{"formula": "surface reaction cyclo[C(O)CH2CHCHCHCHCHCH](ads) → cyclo[C(O)CHCHCHCHCHCHCH](ads) + H(ads) on Cu(111)", "xc": "rev-vdW-DF2", "remark": "not checked against measurements", "reaction energy with each species adsorbed separately [eV]": 0.17}
{"formula": "gas-phase dissociation InMe2I⁺ → InMe2 + I⁺", "xc": "ωB97M-V//ωB97X-D3(BJ)", "remark": "not checked against measurements", "D(0 K) [eV]": 5.01}